Calculated properties

bare Pt(111) slab, one impact of a neutral 14.3 eV Xe atom, polar angle of incidence 45°, impact parameters of 1.63 Å and 1.95 Å with respect to two first-layer Pt atoms, surface temperature 0 K, depth counted downward from the top host atom; r²SCAN molecular dynamics (remark: one trajectory, not a mean); depth of the projectile (at 1.3 fs): -4.40 Å; depth of the projectile (at 16.5 fs): -3.91 Å; depth of the projectile (at 30.6 fs): -3.45 Å; depth of the projectile (at 44.7 fs): -2.98 Å; depth of the projectile (at 59 fs): -2.53 Å; depth of the projectile (at 73.5 fs): -2.08 Å
graphite(0001), one impact of a neutral 5 eV Ar atom, incident at 45° from the normal, on a line that passes 1.90 Å from C at the top and 1.47 Å from C at the top, slab at 0 K, depths below the host's highest atom, negative above it; r²SCAN molecular dynamics (remark: one trajectory, not a mean); depth of the projectile (at 1.3 fs): -3.41 Å; depth of the projectile (at 15.6 fs): -2.91 Å; depth of the projectile (at 28.6 fs): -2.49 Å; depth of the projectile (at 44.2 fs): -2.12 Å; depth of the projectile (at 49.4 fs): -2.05 Å; depth of the projectile (at 62.4 fs): -2.02 Å
bare W(100) slab, one impact of a neutral 15 eV He atom, incidence along the surface normal, impact parameter 1.18 Å with respect to first-layer W and 1.37 Å with respect to W at 1.5 Å depth, surface temperature 0 K, depth counted downward from the top host atom; r²SCAN molecular dynamics (remark: one trajectory, not a mean); depth of the projectile (at 16.3 fs): 0.38 Å; depth of the projectile (at 19.5 fs): 0.80 Å; depth of the projectile (at 29 fs): 1.90 Å; depth of the projectile (at 53.7 fs): 0.95 Å; depth of the projectile (at 118.7 fs): 1.88 Å; depth of the projectile (at 177.1 fs): 2.17 Å
clean Si(100) (p(2×2), buckled dimers), one impact of a neutral 25 eV Ar atom, launched straight down at a 0 K slab, toward a spot 0.1 Å from the highest Si atom, on a line 0.10 Å from a top Si and 1.82 Å from another Si 1.4 Å below the top, depths counted down from the highest host atom, negative values lying above it; r²SCAN molecular dynamics (remark: one trajectory, not a mean); depth of the projectile (at 57.2 fs): -0.54 Å; depth of the projectile (at 98.5 fs): -0.19 Å; depth of the projectile (at 182.1 fs): 0.12 Å; depth of the projectile (at 260.1 fs): -0.27 Å; depth of the projectile (at 323.1 fs): -1.30 Å; depth of the projectile (at 383.1 fs): -2.47 Å